When rhombohedral Ca2Au15Sn2 (R-3m, #166) is calculated with r2SCAN, the optical absorption per unit volume of a small spherical particle in water between 400 and 700 nm is 23 μm²/μm³ and the optical absorption per unit volume of a small spherical particle in water between 700 and 1350 nm is 3.9 μm²/μm³.
When tetragonal MoCo4Ni15 (P4/mmm, #123) is calculated with r2SCAN, the DOS at EF is 1.13 per eV per atom.
We ran r2SCAN on Pd5Pt6Ga (Immm) and found that its 4p-projected electron count per Ga site in the occupied bands is 2.1 and its EF-referenced center of mass of the occupied Ga 4p partial DOS is -4.64 eV.
When trigonal CeHICl (P-3m1, #164) is calculated with r2SCAN+rVV10, the saturation magnetization is 0.11 T.
We ran r2SCAN on BaPdRhO6 (P312) and found that its calculated Eg is 0.28 eV.
When rhombohedral Ca2TeS (R-3m, #166) is calculated with r2SCAN+rVV10, the elastic constant C11 is 92.8 GPa, the elastic constant C12 is 26.3 GPa, the elastic constant C13 is 32.6 GPa, the elastic constant C33 is 87.0 GPa, the elastic constant C44 is 41.7 GPa and the elastic constant C14 is 8.4 GPa.
When Y2Pd2Pt4P (I4/mmm) is calculated with r2SCAN, the D(EF) with spin-orbit interaction is 0.44 per eV per atom.
We ran r2SCAN on tetragonal Sc3Pd12Sb (P4/mmm, #123) and found that its average net Bader charge per Sc atom is 1.67 e, its average net Bader charge per Pd atom is -0.47 e and its average net Bader charge per Sb atom is 0.68 e.